At the PBEsol level, W self-diffusion along the Σ9 (114)[1-10] symmetric tilt grain boundary in bcc W (remark: the same calculation in r2SCAN missed its lab check) shows a vacancy migration barrier along [11̄0] (W vacancy) of 1.81 eV, a vacancy migration barrier along [221̄] (W vacancy) of 1.81 eV, a W self-interstitial migration energy along [11̄0] of 0.60 eV and a W self-interstitial migration energy along [221̄] of 1.28 eV.